LiMn2FeO4 [I-42m] by r²SCAN+U → energy lowering from the trial's own spin structure to the most stable one found, whether collinear or non-collinear 4.5 meV per magnetic atom, noncollinear stabilization energy with the crystal structure held fixed 4.0 meV per magnetic atom, angle between the nearest non-collinear spins 140 deg, energy lowering from the most stable collinear to a non-collinear spin structure 4.5 meV per magnetic atom, E(lowest coplanar or collinear) − E(noncoplanar) 0.0 meV per magnetic atom, energy gain of the most stable spin configuration, collinear or otherwise, over ferromagnetic alignment 244 meV per magnetic atom
Mn3P2S7 [No. 156] by r²SCAN+rVV10 → energy lowering from the trial's own spin structure to the most stable one found, whether collinear or non-collinear 14.3 meV per magnetic atom, noncollinear stabilization energy with the crystal structure held fixed 23.7 meV per magnetic atom, angle between the nearest non-collinear spins 120 deg, energy lowering from the most stable collinear to a non-collinear spin structure 14.3 meV per magnetic atom, E(lowest coplanar or collinear) − E(noncoplanar) 0.0 meV per magnetic atom, energy gain of the most stable spin configuration, collinear or otherwise, over ferromagnetic alignment 193 meV per magnetic atom